Relaxed structures from a DFT study of Ge on Al's site next to Si on Al's site in Al2O3 (R-3c)

They can include metastable forms and reference structures, such as a clean host or a free molecule. Learned potentials proposed many of the starting structures, and made any amorphous part.

A periodic cell (Al74GeO114Si, charge +2), relaxed in HSE06:
190
Lattice="4.7529 10.9763 -4.3267 7.1293 -9.6043 -4.3267 -11.8822 -1.372 -4.3267" pbc="T T T"
O -0.73 -1.49 -11.897
O 1.646 0.117 -11.901
O -0.923 1.361 -11.894
Al -0.002 -0.009 -11.052
Al 0.006 -2.747 -10.576
Al -2.381 1.369 -10.57
Al 2.371 1.372 -10.572
O -1.669 -5.474 -9.786
O -3.817 -4.122 -9.739
O 0.912 -4.126 -9.736
O -1.647 -2.889 -9.728
O 3.101 -2.858 -9.735
O -4.027 -1.265 -9.733
O 0.726 -1.262 -9.735
O 5.48 -1.262 -9.734
O -1.457 -0.005 -9.732
O 3.297 0.004 -9.739
O -4.032 1.26 -9.733
O 0.726 1.26 -9.732
O 5.478 1.262 -9.741
O -1.647 2.855 -9.738
O 3.102 2.855 -9.736
O -3.833 4.114 -9.734
O 0.922 4.117 -9.739
O -1.646 5.373 -9.741
Al -4.743 -5.481 -8.892
Al 0.008 -5.494 -8.883
Al -2.378 -1.374 -8.894
Al 2.377 -1.374 -8.903
Al 7.129 -1.373 -8.897
Al -4.753 2.747 -8.892
Al -0.003 2.746 -8.902
Al 4.755 2.745 -8.902
Al -2.376 6.853 -8.889
Al -4.758 -8.26 -8.382
Al -2.398 -4.099 -8.389
Al 2.376 -4.117 -8.411
Al -4.746 0.007 -8.414
Al -0.009 -0.004 -8.415
Al 4.759 -0.005 -8.42
Al 9.504 0.002 -8.413
Al -2.379 4.115 -8.415
Al 2.377 4.124 -8.417
Al -4.753 8.234 -8.402
O -0.929 -9.586 -7.597
O -3.107 -8.339 -7.581
O -5.461 -6.751 -7.596
O -0.731 -6.753 -7.577
O -3.293 -5.489 -7.582
O 1.452 -5.491 -7.57
O -5.476 -4.226 -7.573
O -0.741 -4.243 -7.592
O 4.029 -4.228 -7.57
O -3.115 -2.626 -7.57
O 1.644 -2.634 -7.572
O 6.409 -2.639 -7.568
O -5.689 -1.357 -7.563
O -0.927 -1.378 -7.575
O 3.828 -1.365 -7.563
O 8.586 -1.378 -7.573
O -3.106 -0.11 -7.571
O 1.644 -0.114 -7.569
O 6.403 -0.115 -7.572
O -5.49 1.486 -7.569
O -0.72 1.482 -7.558
O 4.029 1.484 -7.571
O 8.778 1.482 -7.569
O -3.301 2.744 -7.57
O 1.455 2.748 -7.567
O 6.209 2.744 -7.568
O -5.49 4.001 -7.565
O -0.726 4.005 -7.571
O 4.019 3.999 -7.557
O 8.784 4.005 -7.574
O -7.865 5.592 -7.568
O -3.104 5.6 -7.573
O 1.649 5.6 -7.567
O -5.678 6.859 -7.574
O -0.921 6.864 -7.568
O -3.106 8.126 -7.574
Al 2.377 1.37 -6.799
Al -7.124 -6.861 -6.734
Al -2.377 -6.859 -6.728
Al 2.383 -6.856 -6.722
Al -0.009 -2.751 -6.737
Al -4.758 -2.743 -6.723
Al 4.755 -2.744 -6.733
Al 9.507 -2.72 -6.728
Al -7.104 1.389 -6.708
Al -2.381 1.371 -6.732
Al 7.135 1.367 -6.733
Al -4.752 5.488 -6.73
Al -0.003 5.496 -6.738
Al 4.755 5.493 -6.736
Al -2.378 9.608 -6.736
Al -2.386 -1.372 -6.252
Al 2.367 -1.393 -6.261
Al 7.134 -1.373 -6.255
Al 4.778 2.743 -6.263
Si -9.492 2.766 -6.282
Al -0.018 2.759 -6.264
Al 2.376 6.874 -6.258
Al 2.38 -9.604 -6.245
Al -4.751 -5.484 -6.246
Al 0.003 -5.491 -6.242
Al 4.748 -5.478 -6.247
Al -7.126 -1.392 -6.227
Al -4.745 2.749 -6.247
Al -2.379 6.861 -6.248
Al 7.132 6.854 -6.248
O 7.968 -5.576 -5.478
O -8.668 1.449 -5.476
O 3.108 -8.117 -5.406
O 0.921 -6.86 -5.405
O 5.703 -6.841 -5.399
O -1.648 -5.6 -5.409
O 3.106 -5.598 -5.405
O -8.777 -3.999 -5.408
O -4.024 -4.002 -5.409
O 0.726 -4.002 -5.413
O 5.496 -4.009 -5.41
O -6.21 -2.749 -5.405
O -1.456 -2.742 -5.412
O 3.303 -2.741 -5.406
O -8.782 -1.464 -5.419
O -4.036 -1.48 -5.411
O 0.729 -1.477 -5.406
O 5.49 -1.493 -5.41
O -6.442 0.129 -5.409
O -1.658 0.112 -5.411
O 3.114 0.128 -5.4
O -3.838 1.373 -5.407
O 0.933 1.371 -5.385
O 5.669 1.369 -5.405
O -6.409 2.626 -5.404
O -1.648 2.63 -5.404
O 3.093 2.636 -5.394
O -4.028 4.228 -5.405
O 0.727 4.222 -5.4
O 5.46 4.224 -5.385
O -1.454 5.484 -5.407
O 3.297 5.5 -5.402
O 0.739 6.733 -5.388
O 5.479 6.75 -5.407
O 3.107 8.351 -5.411
O 0.921 9.602 -5.409
Al 4.747 -8.229 -4.559
Al -2.377 -4.114 -4.57
Al 2.377 -4.116 -4.567
Al -9.518 0.005 -4.56
Al -4.755 0 -4.565
Al -0.041 -0.025 -4.572
Al 4.799 -0.026 -4.573
Al -2.383 4.114 -4.567
Al 2.371 4.158 -4.619
Al 4.753 8.24 -4.57
Al 2.379 -6.859 -4.082
Al 0.003 -2.752 -4.088
Al 4.755 -2.753 -4.084
Al -4.753 -2.742 -4.082
Al -7.103 1.384 -4.051
Al -2.386 1.375 -4.086
Ge 2.385 1.365 -4.1
Al -0.024 5.485 -4.09
Al 4.761 5.509 -4.089
O -5.486 -1.253 -3.252
O 1.479 0.011 -3.256
O 4.01 1.29 -3.256
O 1.648 -5.377 -3.241
O -0.922 -4.116 -3.245
O 3.834 -4.116 -3.244
O -3.104 -2.854 -3.244
O 1.651 -2.853 -3.246
O -0.714 -1.253 -3.242
O 4.028 -1.246 -3.248
O -3.296 0 -3.245
O -5.471 1.264 -3.241
O -0.719 1.255 -3.248
O -3.096 2.858 -3.237
O 1.658 2.869 -3.23
O -0.912 4.112 -3.24
O 3.773 4.117 -3.201
O 1.671 5.319 -3.199
Al -2.381 -1.371 -2.404
Al 2.391 -1.395 -2.386
Al -0.037 2.734 -2.389
Al -0.022 -0.001 -1.901
O 0.926 -1.361 -1.09
O -1.655 -0.104 -1.078
O 0.725 1.492 -1.089

A periodic cell (Al74GeO114Si), relaxed in HSE06:
190
Lattice="4.7529 10.9763 -4.3267 7.1293 -9.6043 -4.3267 -11.8822 -1.372 -4.3267" pbc="T T T"
O -0.731 -1.484 -11.883
O 1.647 0.116 -11.906
O -0.918 1.377 -11.908
Al -0.003 0.005 -11.061
Al 0.012 -2.737 -10.567
Al -2.38 1.371 -10.58
Al 2.376 1.372 -10.59
O -1.645 -5.366 -9.731
O -3.833 -4.1 -9.718
O 0.924 -4.114 -9.727
O 3.106 -2.859 -9.745
O -1.639 -2.848 -9.734
O -4.013 -1.256 -9.743
O 5.473 -1.256 -9.742
O 0.742 -1.246 -9.72
O -1.449 0.004 -9.742
O 3.293 0.001 -9.745
O -4.021 1.262 -9.738
O 0.73 1.263 -9.745
O 5.46 1.266 -9.72
O -1.653 2.856 -9.745
O 3.105 2.852 -9.745
O -3.831 4.11 -9.733
O 0.926 4.096 -9.72
O -1.649 5.372 -9.727
Al -4.764 -5.469 -8.876
Al 0.002 -5.487 -8.892
Al -2.368 -1.367 -8.893
Al 2.397 -1.376 -8.913
Al 7.12 -1.366 -8.893
Al -4.747 2.739 -8.889
Al -0.014 2.728 -8.913
Al 4.745 2.764 -8.913
Al -2.378 6.857 -8.892
Al -4.75 -8.218 -8.409
Al -2.372 -4.118 -8.411
Al 2.371 -4.11 -8.415
Al -4.745 -0.012 -8.404
Al 0.01 0.015 -8.412
Al 4.734 0.002 -8.412
Al 9.505 0.005 -8.411
Al -2.369 4.117 -8.415
Al 2.384 4.1 -8.412
Al -4.767 8.228 -8.409
O -0.924 -9.608 -7.579
O -3.1 -8.344 -7.579
O -5.486 -6.751 -7.553
O -0.726 -6.754 -7.582
O -3.297 -5.485 -7.556
O 1.457 -5.484 -7.574
O -5.486 -4.237 -7.565
O -0.722 -4.23 -7.574
O 4.005 -4.216 -7.568
O -3.075 -2.637 -7.565
O 1.643 -2.605 -7.584
O 6.397 -2.622 -7.573
O -5.589 -1.434 -7.586
O -0.905 -1.361 -7.574
O 3.828 -1.392 -7.606
O 8.574 -1.344 -7.565
O -3.093 -0.113 -7.573
O 6.383 -0.103 -7.574
O -5.431 1.501 -7.563
O -0.743 1.496 -7.606
O 8.777 1.49 -7.574
O 6.187 2.726 -7.585
O -3.279 2.755 -7.568
O -5.48 4.004 -7.571
O -0.702 3.996 -7.585
O 4.043 4.011 -7.606
O 8.773 4.004 -7.574
O -7.847 5.6 -7.565
O -3.102 5.596 -7.574
O 1.65 5.58 -7.574
O -5.67 6.857 -7.553
O -0.927 6.856 -7.574
O -3.11 8.121 -7.582
O -7.531 -0.117 -7.539
O 1.683 -0.023 -7.544
O 3.93 1.47 -7.544
O 1.515 2.669 -7.544
Al -7.135 -6.861 -6.731
Al -2.371 -6.86 -6.735
Al 2.378 -6.855 -6.731
Al -4.72 -2.769 -6.73
Al -0.005 -2.745 -6.728
Al 4.753 -2.74 -6.734
Al 9.511 -2.702 -6.73
Al -7.073 1.407 -6.711
Al -2.373 1.37 -6.734
Al 7.132 1.369 -6.728
Al -4.75 5.484 -6.731
Al 0.001 5.492 -6.728
Al 4.749 5.486 -6.734
Al -2.38 9.6 -6.735
Si 2.376 1.372 -6.613
Al 0 -5.485 -6.253
Al 2.378 -1.388 -6.268
Al -0.015 2.751 -6.268
Al 4.765 2.753 -6.268
Al -2.374 6.858 -6.253
Al 2.364 -9.596 -6.24
Al -4.754 -5.502 -6.24
Al 4.734 -5.469 -6.248
Al -7.068 -1.367 -6.246
Al -2.372 -1.374 -6.246
Al 7.128 -1.366 -6.246
Al -9.542 2.795 -6.246
Al -4.727 2.751 -6.248
Al 7.121 6.834 -6.248
Al 2.371 6.857 -6.246
O 3.146 0.116 -5.552
O 0.903 1.333 -5.553
O 3.078 2.667 -5.553
O 3.1 -8.119 -5.401
O 0.923 -6.857 -5.418
O 5.661 -6.853 -5.41
O -1.649 -5.608 -5.415
O 3.098 -5.598 -5.407
O 7.835 -5.574 -5.357
O -8.779 -4.019 -5.41
O -4.025 -4.017 -5.407
O 0.727 -4.009 -5.412
O 5.471 -3.994 -5.402
O -6.201 -2.753 -5.404
O -1.458 -2.757 -5.417
O 3.289 -2.742 -5.409
O -8.777 -1.479 -5.445
O -4.012 -1.491 -5.392
O 0.724 -1.499 -5.429
O 5.476 -1.482 -5.418
O -6.369 0.118 -5.357
O -1.645 0.114 -5.418
O -8.59 1.371 -5.445
O -3.819 1.375 -5.402
O 5.689 1.377 -5.429
O -6.389 2.64 -5.41
O -1.643 2.638 -5.41
O -4.021 4.232 -5.407
O 0.715 4.239 -5.429
O 5.482 4.22 -5.41
O -1.46 5.491 -5.412
O 3.297 5.484 -5.418
O 5.476 6.735 -5.402
O 0.717 6.757 -5.417
O 3.09 8.336 -5.392
O 0.909 9.61 -5.407
Al 4.75 -8.23 -4.565
Al -2.377 -4.127 -4.566
Al 2.368 -4.119 -4.562
Al -9.506 0 -4.586
Al 0.002 -0.021 -4.585
Al 4.77 0.013 -4.585
Al -2.376 4.125 -4.562
Al 2.356 4.124 -4.585
Al -4.732 0 -4.549
Al 4.742 8.213 -4.549
Al 2.373 -6.868 -4.089
Al -4.757 -2.747 -4.084
Al -0.015 -2.745 -4.077
Al 4.747 -2.736 -4.089
Al -7.119 1.362 -4.083
Al -2.367 1.373 -4.089
Al 0.006 5.501 -4.077
Al 4.748 5.479 -4.089
Ge 2.376 1.372 -3.7
O -0.825 -1.303 -3.259
O 4.011 -1.243 -3.27
O -0.705 1.264 -3.27
O 3.823 4.095 -3.27
O 1.659 5.482 -3.259
O 1.648 -5.399 -3.241
O -0.929 -4.125 -3.246
O 3.831 -4.117 -3.244
O -3.123 -2.879 -3.239
O 1.639 -2.908 -3.236
O -5.479 -1.263 -3.23
O 1.287 -0.28 -3.213
O -3.304 0.009 -3.238
O -5.48 1.266 -3.226
O -3.105 2.857 -3.244
O 1.49 3.142 -3.213
O -0.962 4.151 -3.236
Al -2.416 -1.388 -2.403
Al 2.378 -1.439 -2.384
Al -0.059 2.776 -2.384
Al -0.027 -0.056 -1.92
O -1.66 -0.114 -1.077
O 0.731 1.48 -1.119
O 0.909 -1.404 -1.031

A periodic cell (Al74GeO114Si, charge -2), relaxed in HSE06:
190
Lattice="4.7529 10.9763 -4.3267 7.1293 -9.6043 -4.3267 -11.8822 -1.372 -4.3267" pbc="T T T"
O -0.737 -1.477 -11.898
O 1.588 0.068 -11.897
O -0.921 1.372 -11.896
Al -0.004 -0.008 -11.051
Al 0.007 -2.76 -10.567
Al -2.355 1.371 -10.594
Al 2.406 1.358 -10.551
O -3.99 1.248 -9.79
O -1.657 -5.357 -9.729
O -3.837 -4.108 -9.728
O 0.917 -4.136 -9.723
O -1.645 -2.855 -9.742
O 3.097 -2.862 -9.733
O -3.974 -1.289 -9.742
O 0.72 -1.277 -9.727
O 5.474 -1.264 -9.731
O -1.445 -0.001 -9.738
O 3.284 -0.023 -9.68
O 0.732 1.248 -9.727
O 5.477 1.254 -9.702
O -1.629 2.86 -9.746
O 3.101 2.863 -9.702
O -3.799 4.137 -9.743
O 0.922 4.124 -9.731
O -1.633 5.385 -9.735
Al -4.748 -5.485 -8.888
Al -2.337 -1.389 -8.889
Al 2.369 -1.383 -8.889
Al 7.121 -1.358 -8.906
Al 0.016 2.745 -8.906
Al 4.753 2.744 -8.857
Al -4.668 2.754 -8.931
Al -2.381 6.863 -8.888
Al -0.02 -5.516 -8.781
Al -4.672 -0.062 -8.462
Al -4.74 -8.236 -8.409
Al -2.372 -4.121 -8.403
Al 2.368 -4.125 -8.409
Al 0 0.003 -8.417
Al 4.744 -0.002 -8.418
Al 9.503 -0.001 -8.417
Al -2.334 4.147 -8.417
Al 2.38 4.125 -8.418
Al -4.75 8.239 -8.403
Ge -7.129 1.372 -7.878
O -5.479 -6.748 -7.576
O -3.309 -5.483 -7.566
O -5.477 -4.232 -7.573
O -0.735 -4.153 -7.571
O 4.026 -4.229 -7.576
O -3.107 -2.633 -7.564
O 1.649 -2.632 -7.569
O 6.381 -2.625 -7.574
O -5.683 -1.375 -7.582
O -0.91 -1.367 -7.572
O 3.831 -1.386 -7.566
O 8.584 -1.375 -7.578
O -3.059 -0.134 -7.583
O 1.632 -0.12 -7.577
O 6.416 -0.128 -7.59
O -5.142 1.485 -7.625
O -0.729 1.486 -7.578
O 8.794 1.473 -7.577
O 1.434 2.74 -7.59
O -3.204 2.802 -7.568
O -5.472 3.999 -7.582
O -0.71 4.019 -7.574
O 8.792 4.011 -7.566
O -3.102 5.605 -7.573
O 1.637 5.608 -7.566
O -7.86 5.65 -7.583
O -5.671 6.859 -7.564
O -0.922 6.861 -7.576
O -3.102 8.108 -7.566
O -1.038 -9.716 -7.504
O -3.143 -8.348 -7.528
O -0.766 -6.591 -7.504
O 1.472 -5.452 -7.528
O 4.029 1.479 -7.55
O 6.211 2.75 -7.55
O 4.019 4.004 -7.55
Al -2.333 -6.876 -6.753
Al 2.342 -6.889 -6.753
Al 2.369 1.368 -6.769
Al 7.138 1.368 -6.769
Al 4.753 5.497 -6.769
Al -2.384 9.649 -6.753
Al -7.116 -6.863 -6.732
Al 4.744 -2.754 -6.732
Al -4.756 -2.741 -6.722
Al -0.005 -2.736 -6.725
Al 9.504 -2.735 -6.73
Al -2.368 1.37 -6.73
Al -4.753 5.484 -6.722
Al -0.004 5.501 -6.732
Al -4.732 -5.489 -6.251
Al 4.742 -5.505 -6.251
Al -7.156 -1.435 -6.28
Al 2.366 -1.39 -6.267
Al 7.132 -1.377 -6.261
Al -0.005 2.744 -6.261
Al -9.546 2.799 -6.28
Al -4.685 2.752 -6.28
Al -2.385 6.879 -6.251
Al 2.367 6.879 -6.267
Al 7.132 6.865 -6.261
Al 2.374 -9.572 -6.224
Al -0.026 -5.506 -6.224
Al -2.393 -1.37 -6.241
Al 4.753 2.744 -6.11
Si -7.129 1.372 -5.666
O 3.076 0.088 -5.463
O 5.738 1.234 -5.482
O 2.952 2.646 -5.482
O 5.569 4.353 -5.482
O 3.291 5.525 -5.463
O 3.131 -8.121 -5.353
O 0.929 -6.86 -5.375
O 5.683 -6.863 -5.406
O -1.661 -5.576 -5.353
O 3.111 -5.604 -5.405
O 7.845 -5.588 -5.413
O -8.782 -4.013 -5.401
O -4.026 -3.995 -5.406
O 0.715 -4.001 -5.401
O 5.481 -4.022 -5.408
O -6.212 -2.761 -5.413
O 3.291 -2.763 -5.419
O -1.466 -2.728 -5.4
O -8.79 -1.5 -5.402
O -4.04 -1.47 -5.396
O 0.722 -1.492 -5.412
O 5.482 -1.522 -5.417
O -1.65 0.109 -5.415
O 0.871 1.343 -5.415
O -3.811 1.37 -5.402
O -1.639 2.633 -5.401
O -4.008 4.233 -5.413
O 0.694 4.246 -5.417
O -1.47 5.498 -5.408
O 0.715 6.764 -5.419
O 5.481 6.807 -5.415
O 3.1 8.354 -5.412
O 0.931 9.614 -5.401
O -6.402 -0.04 -5.303
O -8.715 1.449 -5.303
O -6.269 2.708 -5.303
Al 4.767 -8.233 -4.562
Al -2.382 -4.103 -4.562
Al 2.369 -4.13 -4.579
Al 4.72 -0.078 -4.604
Al -0.034 -0.026 -4.562
Al -2.376 4.111 -4.561
Al 2.326 4.185 -4.604
Al 4.748 8.275 -4.562
Al -9.471 -0.003 -4.454
Al -4.767 0.032 -4.454
Al 2.383 -6.867 -4.091
Al 4.759 -2.796 -4.09
Al -4.756 -2.731 -4.082
Al 0.003 -2.746 -4.09
Al 2.283 1.334 -4.135
Al -2.383 1.371 -4.077
Al -0.048 5.51 -4.09
Al 4.767 5.589 -4.135
O 1.657 -5.356 -3.264
O -0.919 -4.097 -3.251
O 1.652 -2.855 -3.251
O 1.414 -0.028 -3.256
O 3.858 0.967 -3.298
O 1.65 2.866 -3.255
O 3.661 4.409 -3.298
O 3.836 -4.138 -3.247
O -3.104 -2.856 -3.242
O 4.029 -1.37 -3.241
O -5.458 -1.292 -3.201
O -0.728 -1.271 -3.245
O -3.229 -0.031 -3.244
O -5.325 1.215 -3.177
O -0.727 1.264 -3.237
O -3.094 2.864 -3.239
O -0.926 4.115 -3.246
O 1.552 5.429 -3.241
Al -2.366 -1.371 -2.398
Al 2.37 -1.378 -2.403
Al 0.004 2.746 -2.395
Al 0.011 0.014 -1.914
O 0.919 -1.369 -1.089
O -1.629 -0.11 -1.073
O 0.748 1.49 -1.07

A periodic cell (Al74GeO114Si, charge +2), relaxed in DD-r2SCAN (32.2% exact exchange):
190
Lattice="4.7188 10.8976 -4.2966 7.0782 -9.5354 -4.2966 -11.797 -1.3622 -4.2966" pbc="T T T"
O -0.725 -1.479 -11.814
O 1.634 0.115 -11.819
O -0.915 1.352 -11.812
Al -0.002 -0.009 -10.975
Al 0.006 -2.728 -10.503
Al -2.363 1.359 -10.498
Al 2.354 1.362 -10.5
O -1.657 -5.436 -9.717
O -3.79 -4.093 -9.672
O 0.905 -4.096 -9.668
O -1.635 -2.868 -9.66
O 3.079 -2.837 -9.667
O -3.998 -1.257 -9.665
O 0.722 -1.254 -9.667
O 5.442 -1.254 -9.666
O -1.447 -0.006 -9.665
O 3.273 0.004 -9.671
O -4.002 1.251 -9.665
O 0.722 1.251 -9.664
O 5.439 1.253 -9.673
O -1.635 2.833 -9.67
O 3.081 2.834 -9.668
O -3.806 4.084 -9.666
O 0.915 4.087 -9.671
O -1.634 5.335 -9.673
Al 0.008 -5.455 -8.821
Al -4.709 -5.442 -8.83
Al -2.36 -1.365 -8.832
Al 2.36 -1.365 -8.84
Al 7.078 -1.363 -8.835
Al -4.718 2.727 -8.83
Al -0.002 2.726 -8.839
Al 4.721 2.725 -8.838
Al -2.358 6.804 -8.827
Al 2.36 -4.088 -8.354
Al -4.712 0.007 -8.356
Al -0.008 -0.005 -8.357
Al 4.725 -0.005 -8.363
Al 9.436 0.001 -8.356
Al -2.361 4.085 -8.357
Al 2.36 4.094 -8.359
Al -4.723 -8.201 -8.326
Al -2.38 -4.071 -8.332
Al -4.718 8.174 -8.345
O -0.921 -9.518 -7.543
O -3.085 -8.279 -7.528
O -5.422 -6.703 -7.543
O -0.726 -6.705 -7.525
O -3.268 -5.45 -7.529
O 1.443 -5.452 -7.517
O -5.437 -4.195 -7.521
O -0.736 -4.211 -7.539
O 4 -4.197 -7.518
O -3.093 -2.608 -7.517
O 1.632 -2.616 -7.519
O 6.363 -2.621 -7.515
O -0.919 -1.369 -7.522
O 3.801 -1.355 -7.51
O 8.526 -1.369 -7.521
O -5.648 -1.347 -7.51
O -3.084 -0.109 -7.519
O 1.633 -0.113 -7.516
O 6.357 -0.114 -7.519
O -5.451 1.474 -7.517
O -0.714 1.47 -7.505
O 3.999 1.472 -7.517
O 8.715 1.471 -7.516
O -3.276 2.724 -7.518
O 1.446 2.728 -7.513
O 6.165 2.724 -7.515
O -5.451 3.972 -7.512
O -0.721 3.977 -7.518
O 3.99 3.971 -7.504
O 8.721 3.976 -7.521
O -7.809 5.55 -7.515
O -3.082 5.559 -7.52
O 1.637 5.559 -7.514
O -5.636 6.809 -7.521
O -0.913 6.814 -7.515
O -3.084 8.068 -7.521
Al 2.36 1.359 -6.75
Al -7.072 -6.812 -6.687
Al -2.36 -6.81 -6.68
Al 2.367 -6.807 -6.675
Al -4.724 -2.723 -6.676
Al -0.009 -2.731 -6.689
Al 4.721 -2.725 -6.685
Al 9.439 -2.701 -6.681
Al -7.052 1.378 -6.662
Al -2.364 1.361 -6.685
Al 7.084 1.357 -6.686
Al -4.718 5.448 -6.683
Al -0.002 5.456 -6.69
Al 4.721 5.453 -6.688
Al -2.361 9.539 -6.688
Al 2.363 -9.535 -6.203
Al 0.003 -5.451 -6.2
Al -4.716 -5.445 -6.203
Al 4.714 -5.44 -6.204
Al -7.075 -1.382 -6.185
Al -2.368 -1.363 -6.209
Al 2.351 -1.382 -6.217
Al 7.082 -1.364 -6.213
Si -9.423 2.745 -6.237
Al -4.711 2.729 -6.205
Al -0.017 2.738 -6.22
Al 4.743 2.723 -6.22
Al -2.361 6.811 -6.205
Al 2.359 6.824 -6.215
Al 7.081 6.805 -6.205
O 3.086 -8.06 -5.368
O 0.914 -6.811 -5.368
O 5.662 -6.793 -5.362
O -1.635 -5.559 -5.371
O 3.084 -5.557 -5.368
O 7.912 -5.537 -5.439
O -8.714 -3.971 -5.371
O -3.995 -3.974 -5.371
O 0.721 -3.974 -5.375
O 5.457 -3.981 -5.372
O -6.166 -2.729 -5.368
O -1.446 -2.723 -5.374
O 3.279 -2.722 -5.368
O -8.718 -1.453 -5.382
O -4.007 -1.469 -5.374
O 0.725 -1.465 -5.368
O 5.451 -1.482 -5.372
O -6.395 0.127 -5.371
O -1.645 0.11 -5.373
O 3.09 0.127 -5.36
O -8.606 1.439 -5.436
O -3.812 1.363 -5.369
O 5.627 1.359 -5.367
O -6.363 2.607 -5.368
O -1.635 2.612 -5.366
O 3.072 2.615 -5.353
O -3.999 4.196 -5.368
O 0.723 4.19 -5.362
O -1.443 5.445 -5.369
O 3.273 5.46 -5.364
O 5.441 6.702 -5.369
O 3.086 8.289 -5.374
O 0.914 9.532 -5.371
O 0.928 1.363 -5.344
O 5.421 4.193 -5.347
O 0.735 6.685 -5.35
Al 2.355 4.127 -4.585
Al 4.713 -8.17 -4.527
Al -2.36 -4.084 -4.537
Al 2.36 -4.087 -4.534
Al -9.449 0.005 -4.527
Al -4.721 0 -4.532
Al -0.04 -0.024 -4.539
Al 4.763 -0.026 -4.54
Al -2.365 4.085 -4.535
Al 4.719 8.18 -4.537
Al 2.362 -6.81 -4.055
Al -4.719 -2.723 -4.055
Al 0.003 -2.732 -4.06
Al 4.721 -2.733 -4.057
Al -2.369 1.365 -4.059
Ge 2.367 1.356 -4.073
Al -0.022 5.445 -4.062
Al 4.727 5.468 -4.061
Al -7.053 1.374 -4.025
O 1.636 -5.34 -3.218
O -0.914 -4.086 -3.222
O 3.808 -4.087 -3.222
O -3.082 -2.833 -3.221
O 1.639 -2.831 -3.223
O -5.447 -1.245 -3.23
O -0.708 -1.245 -3.219
O 3.998 -1.238 -3.226
O -3.271 0 -3.223
O 1.471 0.015 -3.234
O -0.713 1.247 -3.226
O -5.432 1.255 -3.219
O 3.977 1.282 -3.233
O -3.074 2.836 -3.215
O 1.649 2.842 -3.208
O -0.903 4.081 -3.217
O 3.746 4.087 -3.178
O 1.658 5.279 -3.176
Al -2.363 -1.361 -2.386
Al 2.373 -1.384 -2.369
Al -0.035 2.714 -2.373
Al -0.021 -0.001 -1.889
O 0.919 -1.351 -1.082
O -1.642 -0.103 -1.071
O 0.721 1.481 -1.082
